Calculated properties

Crystal; Symmetry; System; Theory; Remark; Result
monoclinic BeCd3Te3S; No. 8; -; DFT-r2SCAN; -; me* 0.14 m0
monoclinic SnPb4SeTe4; No. 12; uniaxial strain ε = +1% along [001]; MACE-MPA-0 (machine-learned potential); -; volume per atom 34 Å3/atom
monoclinic Au3BiTe4; No. 12; constrained to the Ag3BiTe4 lattice; HISS; -; DOS within ~0.2 eV of EF 0.193 states/eV per atom
tetragonal Cs2HfCl4Br2; No. 139; -; DFT-PBEsol; -; total (electronic + ionic) dielectric constant 7
monoclinic AsSeCl; No. 11; -; rVV10; -; K0 28 GPa
SrCdOSe; P63mc; -; DFT-r2SCAN; -; "wavenumber of the lowest-lying optical phonon at the Brillouin zone centre (negative if imaginary) 45.75 cm^-1; average electronic part of the relative permittivity 4.863; long-wavelength index of refraction (isotropic average) 2.205"
tetragonal Mg5SSe4; No. 139; +1.5% (001) biaxial strain; DFT-PBEsol; without LO-TO splitting; highest optical phonon frequency at Γ 327 cm^-1
tetragonal Ti5WGa2; No. 139; -; DFT-PBEsol; -; "elastic modulus C44 80.25 GPa; Poisson's ratio (Voigt–Reuss–Hill average) 0.333; longitudinal sound velocity vl (polycrystalline) 5.350 km/s; transverse sound velocity vt of the polycrystalline aggregate 2.680 km/s; θD from elastic constants 357.9 K"
ZnSc2InN; P4/mmm; on the lattice of MgSc2InN; N12; -; wavenumber of the lowest-lying optical phonon at the Brillouin zone centre (negative if imaginary) 57.29 cm^-1
trigonal Pd3TeSe5; No. 156; constrained to the Pt3TeSe5 lattice; r2SCAN+D3(BJ); -; DOS within ~0.2 eV of EF 0.417 states/eV per atom
BiAlF6; R-3; at 12 GPa; PBEsol+D3; -; wavenumber of the lowest-lying optical phonon at the Brillouin zone centre (negative if imaginary) 89.76 cm^-1
trigonal TiZr2MoN4; No. 156; -; DFT-r2SCAN; doubtful; K0 264 GPa
tetragonal Ti2Pt; No. 139; -; MACE-MPA-0 (machine-learned potential); -; "VRH shear modulus G 71.98 GPa; VRH-averaged elastic modulus E 191.0 GPa; elastic modulus C11 245.5 GPa; elastic modulus C12 161.1 GPa; elastic modulus C13 148.9 GPa; elastic modulus C33 247.8 GPa"
cubic AuBC4N4; No. 215; -; OFR2; doubtful; me* 2.35 m0
ScLuTe3; Cmc21; -; SOGGA11; doubtful; me* 0.57 m0
orthorhombic scandium sesquiselenide (Sc2Se3); No. 62; +1.5% (001) biaxial strain; PBE0+SOC; -; volume per atom 21 Å3/atom
tetragonal LaMn2AlGaC; No. 99; -; PBEsol+DMFT; -; "largest persistent d-electron local moment in the paramagnet 0.878 Bohr magnetons; largest unscreened (instantaneous) d-shell local moment 2.101 Bohr magnetons; quasiparticle mass renormalization 2.109"
triclinic AgGaGeSeS3; No. 1; constrained to the NaGaGeSeS3 lattice; DFT-PBEsol; -; total (electronic + ionic) dielectric constant 12
tetragonal Na2Fe2OS2; No. 139; -; DFT-PBEsol; -; "DOS within ~0.2 eV of EF 0.674 states/eV per atom; spin polarisation in the vicinity of the Fermi level -40.43 %; VRH shear modulus G 31.47 GPa; VRH-averaged elastic modulus E 76.88 GPa; elastic modulus C11 116.0 GPa; elastic modulus C12 16.44 GPa"
tetragonal Hf4Ta4Se3S; No. 107; -; rev-vdW-DF2; -; theoretical electronic band gap 0.0 eV
hexagonal CaAuB; No. 187; -; DFT-HSE06; doubtful: it includes the strain energy of another functional's geometry; E_form 0.0 eV/atom
Sr3InO; Pm-3m; -1% biaxial strain in the (001) plane; HSE03; -; theoretical electronic band gap 0.0 eV
NbMoNiAl; F-43m; -; DFT (LDA); -; E_form -0.1 eV/atom
orthorhombic PtPdGeSi; No. 31; -; r2SCAN+rVV10; -; DOS within ~0.2 eV of EF 0.241 states/eV per atom